Simulation summary

An O atom (bonded to 1 In and 2 Ga; 3.14 Å from the defect) at an O vacancy (charge +2; the missing O was bonded to 1 In, 1 Ga and 1 Zn; nearest metals Zn at 2.0 Å, Ga at 2.3 Å, In at 2.5 Å, Ga at 3.1 Å and Ga at 3.3 Å) in InGaZnO4 with an amorphous structure was studied in LAK on r²SCAN geometries (remark: such values missed their lab check; a learned potential made the glass), where its ¹⁷O QCC (C_Q) equals 5.18 MHz. Within HISS, interstitial H near the interface of amorphous SiO2 on amorphous InGaZnO4 (model 2) (4.0 Å into the amorphous SiO2 from interface 2, bonded to 1 O at charge +1, bonded to 1 Si at charge -1) (remark: one site in one model; its depth differs with its charge; the same calculation in HSE06 missed its lab check) is found to have an effective correlation energy U_eff at charge state 0 of -3.03 eV. Within rev-vdW-DF2, the CH3NH/Ru(10-15) adsorption system is found to have a q_ads (Bader) of -0.31 e, a work function change upon adsorption at one adsorbate per 1.35 nm² of -0.35 eV and an ω_max of the adsorbate (harmonic) of 3371 cm-1. Within rev-vdW-DF2, the reaction MoH* + H* → Mo* + H2* on Mo(111) (remark: this method missed its lab check; a lower minimum lies just before the saddle; only an estimate, as no saddle converged; the top lies below the separated reactants or products) is found to have an activation energy Ea (reference: reactants adsorbed separately) of 0.95 eV. An O atom (of a hydroxyl; neighbours Ga at 1.85 Å (which has 5 O), Ga at 2.04 Å (5 O); H at 0.982 Å; 0.98 Å from the defect) at interstitial H (charge +1; as a hydroxyl; nearest metals Zn at 2.4 Å, Ga at 2.4 Å, Ga at 2.5 Å, Ga at 2.5 Å and Zn at 2.6 Å) in amorphous phase of In-Ga-Zn-O with 1:3:6 cation stoichiometry was studied in DFT (r2SCAN) (remark: not checked against measurements; a learned potential made the glass; includes a lasting rearrangement of the glass; without the cell's charged background, about 0.2 eV higher per unit of positive charge; with the core hole its sign may differ), where its initial-state O 1s core-level binding energy shift relative to the O average in the defect-free film equals 0.36 eV and its initial-state O 1s core-level binding energy shift relative to the same atom in the defect-free structure equals 0.44 eV. Within DFT (PBEsol), an adsorbed Cu atom on fcc-Cu(331) (unreconstructed surface) (remark: not checked against measurements) is found to have a formation energy referenced to the bulk of 0.35 eV. Se on Sn's site in free-standing monolayer SnSe (puckered) was studied in r²SCAN+rVV10 (remark: one charge is never the lowest in HSE06 (negative U); such values missed their lab check), where its (2+/+) defect level above the top of the valence band equals -0.25 eV, its (2+/+) defect level below the bottom of the conduction band equals 1.63 eV and its vacuum-referenced (+2/+1) charge transition level equals -4.90 eV. A defect pair of P on the Si site and interstitial H in beta-trisilicon tetranitride (P6_3/m) (charge -1, spin 1/2, about C1 symmetry, nucleus: Si with 4 N at 1.74 to 1.75 Å, 3.0 Å from the atom with the most spin) was studied in PBEsol on HSE06 geometries (remark: this charge is never the stable one; the isotropic part lacks core polarization), where its ²⁹Si isotropic hyperfine coupling constant equals -37.7 MHz and its ²⁹Si dipolar hyperfine coupling T (A∥ = a_iso + 2T) equals -1.71 MHz. Within DFT (r2SCAN), interstitial Sn in CoSi2 (cobalt disilicide) (Fm-3m) (remark: not checked against measurements; it pushes an atom of Si off its site) is found to have an E_sol(Sn) vs. bulk Sn of 3.19 eV. a pair of neutral Zn and Hg atoms in vacuum (lowest state found, a positive value means Hg is the positive end of the dipole) was studied in scalar-relativistic r²SCAN, where its dipole moment at a separation of 0.35 Å equals 0.42 D, its dipole moment at a separation of 0.4 Å equals -1.44 D, its dipole moment at a separation of 0.45 Å equals -3.12 D, its dipole moment at a separation of 0.5 Å equals -4.10 D, its dipole moment at a separation of 0.6 Å equals -2.96 D and its dipole moment at a separation of 0.7 Å equals -1.93 D. the gas-phase dissociative ionization e⁻ + Ga(vinyl)3 → Ga(vinyl)2⁺ + C2H3 + 2 e⁻ was studied in PBE0-D3(BJ)//ωB97X-D3(BJ) (remark: not checked against measurements), where its 0 K thermochemical threshold energy equals 9.53 eV. W occupying Si sites at the (211) twin boundary of C11b WSi2 (one antisite atom per 0.85 nm²) was studied in RPBE (remark: not checked against measurements), where its change in interfacial cohesion per antisite atom from the Rice-Wang thermodynamic model (negative = embrittling), antisite atom staying in the site where the cleavage finds it equals 0.67 eV. C on Mo's site in 2H-MoSe2 (P63/mmc) was studied in hybrid DFT (HSE06), where its nearest-neighbor C-Se distance (charge state +1) equals 1.97 Å, its distance of the C atom from the lattice site, charge +1 equals 0.90 Å, its nearest-neighbor C-Se distance (charge state 0) equals 1.91 Å, its distance of the C atom from the lattice site, charge 0 equals 1.27 Å, its nearest-neighbor C-Se distance (charge state -1) equals 1.97 Å and its distance of the C atom from the lattice site, charge -1 equals 0.84 Å. Within ωB97M-V without VV10//ωB97X-D3(BJ), gaseous ZrF4(NH3) (name: amminetetrafluorozirconium) (remark: not checked against measurements) is found to have an electronic contribution to the mean static polarizability of 7.11 Å3. Interstitial Si in AlSb (aluminium antimonide) was studied in r²SCAN+rVV10 with HSE06 band edges (remark: a lower state may be missing; spin-orbit coupling matters here, and is left out), where its (2+/+) defect level above the top of the valence band equals 0.78 eV, its (2+/+) defect level below the bottom of the conduction band equals 0.98 eV, its (+/0) defect level above the top of the valence band equals 1.02 eV and its (+/0) defect level below the bottom of the conduction band equals 0.74 eV. Within PBE0-D3(BJ)/SMD//B3LYP-D4, the Hf-O bond-breaking reaction in wet etching of Hf silicate by aqueous HF (cluster model Hf(OH)3-OSi(OH)3) (with 3 extra explicit water molecules and 1 M etchant, route where the new group first attaches to the metal) (remark: this method missed its lab check; includes the metal's uptake of water; the metal may hold too few waters; forms with a further bridge, which can be much lower, were left out) is found to have a Gibbs free energy of association of the separated reactants into the reactant complex at 25 °C of -48.7 kJ mol⁻¹, a ΔG_TS1 relative to the sum of the isolated reactants (Hf–F bond making, T = 25 °C) of 0.7 kJ mol⁻¹, a Gibbs free energy of the first intermediate (bond intact, new non-water ligand on the metal) relative to the separated reactants at 25 °C of -73.8 kJ mol⁻¹, a ΔG‡ of TS2 (2 H transfers) measured from the separated reactants at 25 °C of -42.5 kJ mol⁻¹, a ΔG of the second intermediate vs. separated reactants (bond intact, new ligand other than H2O on the metal, 25 °C) of -43.3 kJ mol⁻¹ and a ΔG‡ for Hf-O bond cleavage via TS3 measured from the separated reactants at 25 °C of -19.5 kJ mol⁻¹. Within HSE06-D3(BJ)//r²SCAN+rVV10, the reaction Ge2H6(g) + Cl* → GeH3* + GeH3Cl(g) (exchange with a surface group; the two bonds swap partners) at a surface Si atom on Si(001)-2x1:Cl (periodic surface cell, 2.36 nm²) (remark: not checked against measurements; other bonds change too; the product isn't quite the equation's) is found to have an Eb,rev referenced to the adsorbed products of 0.64 eV. C on the In site in ordered In0.75Al0.25As (P-43m) (ordered phase of the alloy) was studied in DD-RSH-CAM, where its nearest-neighbor C-As distance (charge state +1) equals 2.09 Å and its distance of the C atom from the lattice site, charge +1 equals 0.03 Å. Within rev-vdW-DF2//r²SCAN+rVV10, MoO2Cl2 adsorbed on a full inhibitor layer of pyridine (bound by pyridine → C5H4N* + ½ H2; 4.5 per nm²), less one molecule per cell, on clean (100)-oriented TiN surface (simulation cell cross-section 1.78 nm²) (remark: not checked against measurements; the adsorbed precursor is ionized, so this holds only at about one per cell) is found to have an E_ads of the molecule (negative = bound) of -1.00 eV. Within DFT (r2SCAN), a Rh vacancy in Rh (metallic rhodium) (Fm-3m) is found to have a ΔV_rel, 108-site supercell of -4.9 Å3 and a Sf^vib of 2.2 k_B. wurtzite Al0.75Sc0.25N with Y on 16.7% of the cation sites ((0001) film at 0% biaxial strain, one quasi-random Al28Sc12Y8N48 cell) was studied in r²SCAN+rVV10, where its calculated density equals 3.766 g cm⁻³, its effective polar phonon frequency normal to the c axis equals 562 cm-1 and its effective polar phonon frequency along c equals 445 cm-1. Interstitial C in C (carbon) (Fd-3m) (charge -1, spin 1/2, about C2v symmetry, nucleus: C with 3 C at 1.30 to 1.41 Å, part of the defect and with the most spin) was studied in r²SCAN on HSE06 geometries (remark: in a test radical the isotropic part was over 25% off the all-electron value), where its A_iso(¹³C) equals 132 MHz and its dipolar part of the ¹³C hyperfine interaction, (A∥ − A_iso)/2 equals 80.7 MHz. Within HSE06//r²SCAN+rVV10, a GaN(10-10) slab with 4.1 HF per nm² adsorbed on its originally bare surface (0.99 nm^2 surface supercell) is found to have an Ev of the slab's upper half relative to E_vac of -7.95 eV and a lowest unoccupied state in the upper half of the slab, referenced to the vacuum level of -3.95 eV. Lu4Rh7Ge6 (Im-3m) (r2SCAN-relaxed structure) was studied in PBEsol + Boltzmann transport with a constant relaxation time (remark: the same calculation in r2SCAN missed its lab check on Hall coefficients for a constant mean free path; the mean Hall coefficient's sign depends on the scattering that is assumed), where its ordinary RH at 295 K (low-field limit, negative if electron-like) equals 0.148 ×10⁻¹⁰ m³/C.